DFT results

We ran r2SCAN on YOsGe3 (#107) and found that its lattice constant a is 4.361 Å, its cell parameter along the c axis is 10.08 Å, its D_calc is 8.608 g/cm³ and its average nearest-neighbor distance ⟨dNN⟩ is 2.536 Å.
We ran PET-OMAD-S (machine-learned potential) on NiCu4 (I4/m) (-1.2% biaxial strain in the (001) plane) and found that its E_strain is 1.623 meV/atom and its average in-plane stress (tensile positive) is -2.041 GPa.
We ran PBEsol on AlGeSi6 (#146) and found that its DOS within ~0.2 eV of EF is 0.232 states/eV per atom.
We ran LDA on Ti3MnFe2 (#123) (at a pressure of 4 GPa) and found that its magnetic moment per atom is 0.00 μB per atom.